DFT results

film of tetragonal CuAlSe2(101) on tetragonal AgGaS2(101) | r²SCAN+rVV10 | W_sep 1.28 J/m2 | smallest cross-interface atomic separation 2.26 Å | interface dipole (ID) -0.189 eV